DFT results

Cs$_2$KAg$_3$C$_6$ (space group C2/m, No. 12) | DFT-HSE06 (remark: doubtful: it includes the strain energy of another functional's geometry) | alloy formation enthalpy from the P4/mmm parent compounds CsAgC$_2$ and KAgC$_2$ 9.883 meV/atom